gas-phase silyl group transfer between NbI₅ and SiH₂Cl₂ producing Nb(SiHCl₂)I₄ and HI was studied in CCSD(T)//ωB97X-D3(BJ) (remark: not checked against measurements; an atom bridges the metal and another atom in the product), where its reaction enthalpy at 298 K equals 78.6 kJ/mol. the reaction of AlH(CH₃)Cl with H₂ to form AlH₂Cl and CH₄ in the gas phase was studied in ωB97M-V//ωB97X-D3(BJ), where its reaction enthalpy at 298 K equals -7.7 kJ/mol, its Gibbs energy of reaction at 100 °C and 1 bar equals -8.3 kJ/mol, its Gibbs energy of reaction at 200 °C and 1 bar equals -8.3 kJ/mol, its Gibbs energy of reaction at 300 °C and 1 bar equals -7.9 kJ/mol and its Gibbs energy of reaction at 400 °C and 1 bar equals -7.3 kJ/mol. Within ωB97M-V//ωB97X-D3(BJ), the gas-phase ligand exchange Co(Me-amd)2 + BH3 → CoH(Me-amd) + BH2N(C(CH3)(NCH3))(CH3) (Me-amd: N,N'-dimethylacetamidinate) (remark: not checked against measurements) is found to have a reaction enthalpy at 298 K of -2.9 kJ/mol, a Gibbs energy of reaction at 100 °C and 1 bar of -21.0 kJ/mol, a Gibbs energy of reaction at 200 °C and 1 bar of -26.3 kJ/mol, a Gibbs energy of reaction at 300 °C and 1 bar of -31.6 kJ/mol and a Gibbs energy of reaction at 400 °C and 1 bar of -37.0 kJ/mol. Within ωB97M-V//ωB97X-D3(BJ), the exchange reaction TaH₂(CH₃O)₃(g) + BH₃(g) → TaH₃(CH₃O)₂(g) + BH₂OCH₃(g) (remark: not checked against measurements) is found to have a reaction enthalpy at 298 K of -16.7 kJ/mol, a Gibbs energy of reaction at 100 °C and 1 bar of -24.5 kJ/mol, a Gibbs energy of reaction at 200 °C and 1 bar of -26.7 kJ/mol, a Gibbs energy of reaction at 300 °C and 1 bar of -28.7 kJ/mol and a Gibbs energy of reaction at 400 °C and 1 bar of -30.8 kJ/mol.